Crystal & Symmetry & System & Functional & Remark & Transverse ordinary magnetoresistance Δρ/ρ0 (three-axis mean, B × mean free path = 100 T·nm) [%] & Transverse ordinary magnetoresistance Δρ/ρ0 (three-axis mean, B × mean free path = 1000 T·nm) [%] & Longitudinal orbital MR ratio [ρ(B) − ρ(0)]/ρ(0) at Bℓ = 100 T nm, three-axis mean [%] & Longitudinal orbital MR ratio [ρ(B) − ρ(0)]/ρ(0) at Bℓ = 1000 T nm, three-axis mean [%] \\
\hline
Re7B3 & P6_3mc & structure optimized with r2SCAN & r2SCAN + Boltzmann transport with a constant mean free path & not checked against measurements & 2.0 & 48 & 0.72 & 14 \\
NbPS & Immm & r2SCAN-optimized geometry with lattice parameters a < b < c & PBEsol + Boltzmann transport with a constant mean free path & not checked against measurements & 1.7 & 55 & 0.52 & 12 \\